With DFT-r2SCAN, we obtain for LiFeAs in P4/nmm a maximum local magnetic moment of 2.82 μ_B, a saturation magnetization of 0.00 T, a magnitude of the spin polarization at the Fermi level of 0.00 % and an energy advantage of parallel spin alignment over the best alternative arrangement of -121 meV per magnetic atom.
Calculations on Tl$_2$AlF$_5$ in P4/mmm (gap: HSE06, wavelength: 589, thickness: 500) with r2SCAN with spin-orbit coupling, by independent particles and with the shift to HSE06's gap, where absorption reaches 1 per μm (remark: by direct transitions alone, 0.08 eV above the indirect gap) yield an absorption onset (α = 1 μm⁻¹) with SOC of 4.76 eV.
With AMSET without the carriers' screening of phonons (r2SCAN's bands fitted to HSE06's, with spin-orbit coupling), we obtain for Cd$_2$SiS$_4$ in I$\bar{4}$2m a p-type carrier mobility at 600 K computed with AMSET of 4 cm2/V·s, an AMSET power factor S²σ at optimal hole doping at 600 K of 3.1 μW/(cm K²), a Seebeck coefficient calculated with AMSET at 600 K and a hole concentration of 10¹⁹ cm⁻³ of 427 uV/K, a maximum p-type thermoelectric figure of merit at 600 K (assumed κ$_L$) of 0.17, a second-best-axis μ$_p$ at 600 K computed with AMSET of 3 cm2/V·s and a polar optical phonon scattering rate of holes in the pure crystal at 600 K of 388.5 per ps.
With DD-RSH-CAM with spin-orbit coupling, we obtain for Ga$_2$SiTe in I$\bar{4}$2d a theoretical VBM–CBM gap of 1.28 eV.